First-principles data

Task: estimate the DFT (PBEsol) result for wurtzite aluminum arsenide.
Answer: bulk modulus 72 GPa
In the lab, AlAs (zincblende, F-43m) shows a bulk modulus of 77 GPa.

Q: What does PET-OMat-S (machine-learned potential) give for CdZn7S2Se2Te4 in Pm?
A: The bulk modulus is 48 GPa.

Task: estimate the Stillinger-Weber (force field) result for Zn4HgCd3Se8 in R3m.
Answer: bulk modulus 60 GPa

Task: estimate the BLYP result for Zn2Li2AsP in P-4m2.
Answer: bulk modulus 50 GPa

Task: estimate the PET-MAD-S 1.6 (machine-learned potential) result for Ag4SeTe in Pc (remark: doubtful).
Answer: bulk modulus 60 GPa

Q: What does EAM (force field) give for Ni2PtCo3Fe2 in R3m?
A: The bulk modulus is 161 GPa.

Task: estimate the MACE-MPA-0 (machine-learned potential) result for Zn4Hg3CdSe8 in R3m.
Answer: bulk modulus 46 GPa

Task: estimate the PET-MAD-S 1.6 (machine-learned potential) result for NbTaAsP in Imm2.
Answer: bulk modulus 167 GPa